crystal & case & theory & remark & result \\
\hline
Mn_3 on TiN(111):NH, with NH in all sites of the next N layer & lowest form found, unreacted with the surface & PBEsol & the same calculation in r2SCAN+rVV10 missed its lab check; rests on an intact structure that is metastable against reacting with the surface; its magnetic state differs between methods; an idealized termination & per-atom dissociation energy of the supported cluster into isolated adatoms 0.45 eV; cluster binding energy per atom with respect to atoms in vacuum (> 0 if bound) 3.36 eV \\
Cu4 adsorbed on CH3-terminated α-cristobalite SiO2(101) (4.9 Si-CH3/nm²) & lowest form found, unreacted with the surface & rev-vdW-DF2 & the same calculation in r2SCAN+rVV10 missed its lab check & per-atom dissociation energy of the supported cluster into isolated adatoms 1.52 eV; dissociation energy for loss of one atom as an isolated adatom 2.28 eV; excess energy per atom relative to the bulk metal 1.83 eV; cluster binding energy per atom with respect to atoms in vacuum (> 0 if bound) 1.77 eV; fragmentation energy, N → 2 + 2 atoms, both fragments adsorbed 1.19 eV \\
Ag_5 on bare Si(100)-p(2×2) with tilted (buckled) dimers & lowest form found, unreacted with the surface & rev-vdW-DF2 & the same calculation in r2SCAN+rVV10 missed its lab check; may include a change of the surface itself & per-atom dissociation energy of the supported cluster into isolated adatoms 0.22 eV; dissociation energy for loss of one atom as an isolated adatom 0.30 eV \\
α-Al2O3(0001)-supported Pd_4 cluster (bare support) & lowest form found, unreacted with the surface & rev-vdW-DF2 & the same calculation in r2SCAN+rVV10 missed its lab check; the flat form isn't level & per-atom dissociation energy of the supported cluster into isolated adatoms 0.91 eV; dissociation energy for loss of one atom as an isolated adatom 1.84 eV; excess energy per atom relative to the bulk metal 1.50 eV; cluster binding energy per atom with respect to atoms in vacuum (> 0 if bound) 2.52 eV; fragmentation energy, N → 2 + 2 atoms, both fragments adsorbed 2.27 eV \\